Calculated properties

r²SCAN predicts that an extra Zn atom in amorphous Zn2SiO4 (charge 0, mean over cells' lowest sites) (remark: this method missed its lab check; a learned potential made the glass; charge or spin leaves the guest in some cells) has a distance between Zn and the closest atom of 1.96 Å.